{"compound": "gaseous WSF3", "system": "name: trifluorosulfidotungsten", "method": "ωB97M-V//ωB97X-D3(BJ)", "tungsten 5d content of the orbital containing the added electron in the relaxed negative ion [%]": 67, "tungsten 6s content of the orbital containing the added electron in the relaxed negative ion [%]": 25, "fluorine 2p content of the orbital containing the added electron in the relaxed negative ion [%]": 4, "rms radius of the added electron's orbital at the anion equilibrium geometry [Å]": 1.5}
{"compound": "gaseous WCl5(C2H4)", "system": "name: pentachloro(ethylene)tungsten", "method": "ωB97M-V//ωB97X-D3(BJ)", "tungsten 5d content of the orbital containing the added electron in the relaxed negative ion [%]": 67, "chlorine 3p content of the orbital containing the added electron in the relaxed negative ion [%]": 30, "rms radius of the added electron's orbital at the anion equilibrium geometry [Å]": 1.7}
{"compound": "gaseous WOS", "system": "name: oxosulfidotungsten", "method": "ωB97M-V//ωB97X-D3(BJ)", "tungsten 5d content of the orbital containing the added electron in the relaxed negative ion [%]": 52, "sulfur 3p content of the orbital containing the added electron in the relaxed negative ion [%]": 15, "tungsten 6s content of the orbital containing the added electron in the relaxed negative ion [%]": 14, "oxygen 2p content of the orbital containing the added electron in the relaxed negative ion [%]": 7, "fraction of the excess-electron orbital not spanned by the occupied free-atom shells at the anion equilibrium geometry [%]": 12, "rms radius of the added electron's orbital at the anion equilibrium geometry [Å]": 1.7}
{"compound": "gaseous WF5(NHtBu)", "system": "name: (tert-butylamido)pentafluorotungsten", "method": "ωB97M-V//ωB97X-D3(BJ)", "tungsten 5d content of the orbital containing the added electron in the relaxed negative ion [%]": 70, "fluorine 2p content of the orbital containing the added electron in the relaxed negative ion [%]": 21, "fraction of the excess-electron orbital not spanned by the occupied free-atom shells at the anion equilibrium geometry [%]": 6, "rms radius of the added electron's orbital at the anion equilibrium geometry [Å]": 1.4}
{"compound": "gaseous WF3(OH)", "system": "name: trifluoro(hydroxo)tungsten", "method": "ωB97M-V//ωB97X-D3(BJ)", "tungsten 5d content of the orbital containing the added electron in the relaxed negative ion [%]": 80, "fluorine 2p content of the orbital containing the added electron in the relaxed negative ion [%]": 14, "rms radius of the added electron's orbital at the anion equilibrium geometry [Å]": 1.3}
{"compound": "gaseous W(tBu)F5", "system": "name: (tert-butyl)pentafluorotungsten", "method": "ωB97M-V//ωB97X-D3(BJ)", "tungsten 5d content of the orbital containing the added electron in the relaxed negative ion [%]": 71, "fluorine 2p content of the orbital containing the added electron in the relaxed negative ion [%]": 21, "fraction of the excess-electron orbital not spanned by the occupied free-atom shells at the anion equilibrium geometry [%]": 5, "rms radius of the added electron's orbital at the anion equilibrium geometry [Å]": 1.4}
{"compound": "gaseous WO3", "system": "name: tungsten trioxide", "method": "ωB97M-V//ωB97X-D3(BJ)", "tungsten 5d content of the orbital containing the added electron in the relaxed negative ion [%]": 49, "tungsten 6s content of the orbital containing the added electron in the relaxed negative ion [%]": 34, "oxygen 2p content of the orbital containing the added electron in the relaxed negative ion [%]": 10, "fraction of the excess-electron orbital not spanned by the occupied free-atom shells at the anion equilibrium geometry [%]": 7, "rms radius of the added electron's orbital at the anion equilibrium geometry [Å]": 1.5}
{"compound": "gaseous WHCl2", "system": "name: dichlorohydridotungsten", "method": "ωB97M-V//ωB97X-D3(BJ)", "tungsten 5d content of the orbital containing the added electron in the relaxed negative ion [%]": 76, "chlorine 3p content of the orbital containing the added electron in the relaxed negative ion [%]": 18, "rms radius of the added electron's orbital at the anion equilibrium geometry [Å]": 1.6}
{"compound": "gaseous WBr6", "system": "name: tungsten hexabromide", "method": "ωB97M-V//ωB97X-D3(BJ)", "tungsten 5d content of the orbital containing the added electron in the relaxed negative ion [%]": 62, "bromine 4p content of the orbital containing the added electron in the relaxed negative ion [%]": 36, "rms radius of the added electron's orbital at the anion equilibrium geometry [Å]": 1.9}
{"compound": "gaseous WHF4", "system": "name: tetrafluorohydridotungsten", "method": "ωB97M-V//ωB97X-D3(BJ)", "tungsten 5d content of the orbital containing the added electron in the relaxed negative ion [%]": 78, "fluorine 2p content of the orbital containing the added electron in the relaxed negative ion [%]": 18, "rms radius of the added electron's orbital at the anion equilibrium geometry [Å]": 1.3}
{"compound": "gaseous WO2(OH)2", "system": "name: dihydroxodioxotungsten", "method": "ωB97M-V//ωB97X-D3(BJ)", "tungsten 5d content of the orbital containing the added electron in the relaxed negative ion [%]": 63, "oxygen 2p content of the orbital containing the added electron in the relaxed negative ion [%]": 16, "tungsten 6s content of the orbital containing the added electron in the relaxed negative ion [%]": 13, "rms radius of the added electron's orbital at the anion equilibrium geometry [Å]": 1.5}
{"compound": "gaseous WO2(NH2)", "system": "name: amidodioxotungsten", "method": "ωB97M-V//ωB97X-D3(BJ)", "tungsten 5d content of the orbital containing the added electron in the relaxed negative ion [%]": 59, "tungsten 6s content of the orbital containing the added electron in the relaxed negative ion [%]": 37, "rms radius of the added electron's orbital at the anion equilibrium geometry [Å]": 1.6}
{"compound": "gaseous WH5", "system": "name: tungsten pentahydride", "method": "ωB97M-V//ωB97X-D3(BJ)", "tungsten 5d content of the orbital containing the added electron in the relaxed negative ion [%]": 98, "rms radius of the added electron's orbital at the anion equilibrium geometry [Å]": 1.3}
{"compound": "gaseous WClBr2", "system": "name: dibromochlorotungsten", "method": "ωB97M-V//ωB97X-D3(BJ)", "tungsten 5d content of the orbital containing the added electron in the relaxed negative ion [%]": 63, "bromine 4p content of the orbital containing the added electron in the relaxed negative ion [%]": 22, "tungsten 6s content of the orbital containing the added electron in the relaxed negative ion [%]": 6, "chlorine 3p content of the orbital containing the added electron in the relaxed negative ion [%]": 4, "fraction of the excess-electron orbital not spanned by the occupied free-atom shells at the anion equilibrium geometry [%]": 4, "rms radius of the added electron's orbital at the anion equilibrium geometry [Å]": 1.9}
{"compound": "gaseous WH6", "system": "name: tungsten hexahydride", "method": "ωB97M-V//ωB97X-D3(BJ)", "tungsten 5d content of the orbital containing the added electron in the relaxed negative ion [%]": 100, "rms radius of the added electron's orbital at the anion equilibrium geometry [Å]": 1.2}
{"compound": "gaseous W(iPr)F5", "system": "name: pentafluoro(isopropyl)tungsten", "method": "ωB97M-V//ωB97X-D3(BJ)", "tungsten 5d content of the orbital containing the added electron in the relaxed negative ion [%]": 71, "fluorine 2p content of the orbital containing the added electron in the relaxed negative ion [%]": 21, "fraction of the excess-electron orbital not spanned by the occupied free-atom shells at the anion equilibrium geometry [%]": 5, "rms radius of the added electron's orbital at the anion equilibrium geometry [Å]": 1.4}